[r2SCAN] O vacancy with 2 added H atoms near the monoclinic HfO₂(001)/amorphous SiO₂ interface, 0.2 Å from interface 1 in m-HfO₂ (remark: one site in one model; the passivant doesn't stay bonded at the defect; the defect moves or rebonds away from this site; a nearby site is lower; a lower state of another sort isn't counted; includes a wider rearrangement of the stack; the same calculation in HSE06 missed its lab check): transition level above valence band of monoclinic HfO2 (+4/+2) = 2.50 eV
[LAK on r²SCAN geometries] amorphous In-Zn-O with In:Zn = 1:3, O atom (bonded to 3 In and 1 Zn; 2.50 Å from the defect) at an O vacancy holding two H (charge +2; as one H on metal and a hydroxyl; the missing O was bonded to 1 In and 3 Zn; nearest metals In at 1.9 Å, Zn at 2.2 Å, Zn at 2.2 Å, Zn at 2.3 Å and In at 3.3 Å) (remark: such values missed their lab check; a learned potential made the glass): quadrupole coupling C_Q of ¹⁷O = 2.91 MHz
[HSE06-D3(BJ)//r²SCAN+rVV10 with a ωB97M-V cluster correction] (0001) face of 4H-SiC with one hydrogen atom bonded to every surface silicon atom, etch step (*C)3Si• + CH3F(g) → (*C)3SiF + CH3(g) (the dangling bond taking F from CH3F), computational cell spanning 0.98 nm² in the surface plane (remark: r2SCAN+rVV10 missed its lab check on barriers; a barrierless path may exist; on the hexagonally stacked one of this polytype's two terraces; semilocal DFT tends to lower or remove radicals' barriers): activation barrier (from the adsorbed state) = 0.72 eV, transition-state energy (relative to the separated reactants) = 0.61 eV, reverse barrier (from the adsorbed products) = 2.62 eV
[r2SCAN] amorphous HfAl₂O₅ with one added K atom, +1 charge state, Fermi level at the middle of the gap, averaged over supercells using the most stable site in each (remark: not checked against measurements; a learned potential made the glass; the glass settled further in some cells): solution energy (against bulk K) = -1.32 eV, solution energy (against a free K atom) = -2.17 eV
[transition-state theory on r²SCAN+rVV10] single iron adatom at a close-packed step of Mo(110) (remark: this method missed its lab check on barriers; the slab's magnetism may be an artefact): rate per path of hopping along the step's foot (25 °C) = 6300 s⁻¹, rate per path of hopping along the step's foot (100 °C) = 350000 s⁻¹, rate per path of hopping along the step's foot (250 °C) = 3.3e+07 s⁻¹, rate per path of hopping along the step's foot (400 °C) = 4.2e+08 s⁻¹
[PBEsol] a (111) superlattice of perovskite SrZrO3 and BaZrO3, 3 and 1 cation planes in turn, stress-free, space group P21, pseudocubic axes a ≤ b ≤ c, single domain at 0 K and fixed strain (remark: not checked against measurements; the cell is polar, so this may be a frozen ferroelectric's response): mean static permittivity = 40.2, static permittivity normal to the layers = 42.8, static permittivity along a = 41.9, static permittivity along b = 39.4, static permittivity along c = 39.4
[r²SCAN on r²SCAN+rVV10 geometries] bare Ir(111), C atom (in C2H5; bonded to 3 H and C; one of 2 alike) of reacted GaEt3 (split into C2H5Ga (on Ir) and 2 × C2H5 (on Ir)), coverage 0.98 per nm² (remark: other products may be lower): Bader charge of C (ground state) = -0.03 e, Bader charge of C (with the core hole, counting its charge) = -1.13 e, adsorbate's gain of Bader electrons with the core hole (which overstates the charge transfer) = 0.59
[r2SCAN] amorphous In-Ga-Zn oxide (In:Ga:Zn = 3:2:1), O atom (bonded to 2 In and 1 Ga at 1.91 to 2.09 Å), defect-free, quenched sample 6 (remark: such values missed their lab check; a learned potential made the glass): quadrupole coupling C_Q of ¹⁷O = 5.73 MHz, field-gradient asymmetry η = 0.34